First-principles data

SevenNet-0 (machine-learned potential) predicts that ordered In$_{0.5}$Ga$_{0.5}$Te(101) surface (I4/mcm, #140) (7.8 Å thin film) has a specific surface energy of 0.26 J/m2.

r2SCAN+rVV10 gives ScNbC$_{2}$(11$\bar{2}$0) surface (P6$_{3}$/mmc, #194) (4.8 Å thin film) (remark: doubtful: it includes the strain energy of another functional's geometry) a specific surface energy of 3.19 J/m2.

HISS predicts that RhZnSn(110) surface (F$\bar{4}$3m, #216) (8.6 Å thin film) (remark: doubtful: it includes the strain energy of another functional's geometry) has a specific surface energy of 1.13 J/m2.

DFT (LDA) predicts that Ta$_{8}$Sn(110) surface (I4/mmm, #139) (6.9 Å thin film) (remark: doubtful: it includes the strain energy of another functional's geometry) has a specific surface energy of 3.36 J/m2.

DFT (r2SCAN) gives the (010) surface of Ag3BrI2 (Imm2) (13.5 Å film) a specific surface energy of 0.10 J/m2.

MEAM (force field) predicts that Mn$_{2}$Fe(001) surface (C2/c, #15) (3.9 Å thin film) has a specific surface energy of 1.54 J/m2.

DFT (r2SCAN) gives YAlSi$_{2}$(10$\bar{1}$1) surface (P$\bar{3}$m1, #164) (13.5 Å thin film) a specific surface energy of 1.44 J/m2.

DFT (r2SCAN) predicts that the (100) surface of Li2CdSiS4 (I-4) (14.0 Å film) has a specific surface energy of 0.60 J/m2.